crystal & case & theory & remark & result \\
\hline
alpha-AlF$_{3}$ & $\mathrm{O_{i}}$ & r²SCAN & the guest may have taken a host atom's site & distance from the O atom to its nearest neighbour, Al (charge -2) 1.69 Å \\
clean (0001) surface of cobalt & tetrakis(dimethylamido)hafnium adsorbed on a full inhibitor layer of acetic acid (bound by AcOH → C2H3O2* + ½ H2; 6.8 per nm²), 1.47 nm² cell, gas at 10 Pa & transition-state theory on r2SCAN+rVV10 & not checked against measurements; with estimated vibrations & log10 of the equilibrium fractional coverage by the intact molecule, ignoring reactions (250 °C) -11.5 \\
product complex of the gas-phase protolysis IrF6 + (CH3)3CNH2 → Ir((CH3)3CNH)F5 + HF & quartet & PW6B95-D3(BJ)//ωB97X-D3(BJ) & not checked against measurements; strong spin-orbit coupling is left out & enthalpy at 298 K relative to the separated reactants -155.7 kJ/mol \\
ZrO$_{2}$:Gd,F (P21/c monoclinic) with 3.12% cation-site Gd and 1.56% anion-site F & stress-free, one quasi-random Zr31GdO63F cell & HSE06 & not checked against measurements; 4f levels left out & calculated band gap (counting any defect levels) 5.34 eV \\
t-phase (P42/nmc) ZrO$_{2}$ with Al and Ga dopants on 3.12% and 3.12% of the cation sites and compensating vacancies on 1.56% of the O sublattice & stress-free, one quasi-random Zr30AlGaO63 cell & LDA & not checked against measurements & mean optical permittivity 5.47 \\
aqueous cleavage of the Si-O bond of Si(OH)-O at a bridgehead of the cage Si(OSiH2O)3SiH (a cluster model of SiO2) by HF2⁻ & 3 further explicit waters, etchant at 1 mol/L, associative path & r2SCAN-D4/SMD//B3LYP-D4 & this method missed its lab check & Gibbs energy of the reactant complex relative to the separated reactants (25 °C) 10.1 kJ/mol; Gibbs energy of the first transition state relative to the separated reactants (Si-F forms, 25 °C) 39.3 kJ/mol; Gibbs energy of the intermediate relative to the separated reactants (adduct, 25 °C) 25.0 kJ/mol; Gibbs energy of the second transition state relative to the separated reactants (Si-O breaks and H transfer, 25 °C) 30.8 kJ/mol; Gibbs energy of the product complex relative to the separated reactants (25 °C) -1.5 kJ/mol \\
Si0.5Ge0.5(100), with OH on each dimer's Si and H on its Ge, on alternate sides of the row, after replacing 0.8 OH per nm² by Cl & 1.23 nm² cell & r2SCAN+rVV10 & one random arrangement of the alloy; this method missed its lab check on level shifts & highest occupied level of the slab's upper half (relative to vacuum) -5.21 eV; lowest unoccupied level of the slab's upper half (relative to vacuum) -3.87 eV \\
dissociative electron attachment to gas-phase ReO yielding O⁻ and Re & - & r2SCAN-D4//ωB97X-D3(BJ) & not checked against measurements; a ground state's spin is unsure; lacks the spin-orbit correction & thermochemical threshold energy at 0 K 4.02 eV \\
amorphous 1:4:1 indium-gallium-zinc oxide & Ga atom (with a share of the trapped electrons; neighbours O at 1.86 and 1.94 Å; H at 2.15 Å; nearest metal Zn at 2.40 Å; 2.15 Å from the defect) at an O vacancy holding one H (charge -1; as H on metal; the missing O was bonded to 3 Ga; nearest metals Ga at 1.8 Å, Ga at 2.2 Å, Ga at 2.4 Å, Ga at 2.8 Å and Zn at 3.2 Å) & r²SCAN & such values missed their lab check; a learned potential made the glass; it may ionize in a larger cell; metals trap two of the electrons, and in HSE06 such forms are almost never as stable as charge +1; the sign means little, as η is near 1 & quadrupole coupling C_Q of ⁷¹Ga 43.6 MHz; field-gradient asymmetry η 0.92 \\
monoclinic P21/c HfO$_{2}$ & clamped to the polar phase's (001) plane at 0% biaxial strain, in its own lowest orientation & r2SCAN+rVV10 & - & monoclinic angle 98.7 degrees; volume per cation site 34.01 Å³; mean in-plane stress (positive if tensile) -0.7 GPa \\
the reaction CH3C(O)2CC(CH)O* → CH3C(O)O* + CHC(C)O* on Ru(10-15) & - & optB88-vdW//rev-vdW-DF2 & the same calculation in rev-vdW-DF2 missed its lab check & activation barrier from the adsorbed reactant 0.70 eV \\
clean TiN(100) surface & reaction BuCCH → C6H9* + H* (by C-H scission, with the H going to the surface's N; BuCCH = 1-hexyne), 1.16 nm² cell, gas at 10 Pa & transition-state theory on optB88-vdW//r2SCAN+rVV10 & r2SCAN+rVV10 missed its lab check on sticking probabilities; with estimated vibrations & log10 of the rate constant of the reaction from the adsorbed state in s⁻¹ (250 °C) 3.4 \\